DFT results

Task: estimate the r2SCAN with a full core hole result for an O atom (neighbours Ga at 1.85 Å (which has 4 O), Zn at 1.93 Å (4 O), In at 2.17 Å (6 O); 3.27 Å from the defect) at an O vacancy (charge 0; the missing O was bonded to 1 Ga and 2 Zn; nearest metals Ga at 1.6 Å, Zn at 1.7 Å, Zn at 2.1 Å, Zn at 2.9 Å and Ga at 3.0 Å) in underdense amorphous InGaZnO$_{4}$ of density 5.24 g/cm³ (remark: such values missed their lab check; a learned potential made the glass; includes a lasting rearrangement of the glass).
Answer: O K-edge onset energy relative to that of the same atom in the defect-free cell 0.41 eV and centre-of-gravity shift of the O K-edge absorption spectrum with respect to the same atom in the defect-free cell 0.13 eV

Task: estimate the r2SCAN with half a core hole result for an O atom (neighbours Zn at 1.88 Å (which has 4 O), Zn at 2.01 Å (5 O), In at 2.12 Å (6 O); 2.95 Å from the defect) at an O vacancy (charge +2; the missing O was bonded to 2 In and 1 Zn; nearest metals In at 2.1 Å, Zn at 2.4 Å, In at 3.0 Å, Zn at 3.0 Å and In at 3.2 Å) in amorphous indium-zinc oxide (2:1 In:Zn) (remark: such values missed their lab check; a learned potential made the glass; includes a lasting rearrangement of the glass).
Answer: O K-edge onset energy relative to that of the same atom in the defect-free cell -0.47 eV and centre-of-gravity shift of the O K-edge absorption spectrum with respect to the same atom in the defect-free cell 0.00 eV

Q: What does LAK with a full core hole on r2SCAN geometries give for an O atom (neighbours Ga at 1.93 Å (which has 4 O), Ga at 1.96 Å (4 O), Ga at 2.00 Å (5 O); 1.98 Å from the defect) at an O vacancy (charge +2; the missing O was bonded to 3 Ga; nearest metals Ga at 1.8 Å, Ga at 2.0 Å, Ga at 2.3 Å, Ga at 2.5 Å and Ga at 3.2 Å) in amorphous In-Ga oxide (In:Ga = 1:5) (remark: such values missed their lab check; a learned potential made the glass; includes a lasting rearrangement of the glass)?
A: The O K-edge onset energy relative to that of the same atom in the defect-free cell is -0.24 eV and the centre-of-gravity shift of the O K-edge absorption spectrum with respect to the same atom in the defect-free cell is -0.75 eV.

Task: estimate the r2SCAN with a full core hole result for an O atom (of a hydroxyl; neighbours Ga at 1.97 Å (which has 5 O), In at 2.15 Å (6 O), Zn at 2.21 Å (5 O); H at 0.997 Å; 1.0 Å from the defect) at interstitial H (charge +1; as a hydroxyl; nearest metals Zn at 2.5 Å, Ga at 2.6 Å, In at 2.6 Å, Ga at 2.8 Å and Ga at 2.8 Å) in amorphous In-Ga-Zn-O (In:Ga:Zn = 1:4:1) (remark: such values missed their lab check; a learned potential made the glass; includes a lasting rearrangement of the glass).
Answer: O K-edge onset energy relative to that of the same atom in the defect-free cell 1.34 eV and centre-of-gravity shift of the O K-edge absorption spectrum with respect to the same atom in the defect-free cell 0.97 eV